Calculated properties

r²SCAN molecular dynamics gives the recoil ejection of Mg from the surface of MgO(100) after 0.7 per nm² O-to-2 Cl replacements on the bare surface (Mg kicked along the outward surface normal with 12.66 eV, bonded by 4 Mg-O and 1 Mg-Cl bonds, 2.45 Å beneath the topmost atom, 1.41 nm² supercell, T = 0 K, single trajectory) a magnetisation integrated within the Mg's atomic spheres at t = 52.71 fs of 0.21 μB, a magnetisation integrated within the Mg's atomic spheres at t = 67.03 fs of 0.16 μB and a magnetisation integrated within the Mg's atomic spheres at t = 80.79 fs of 0.11 μB.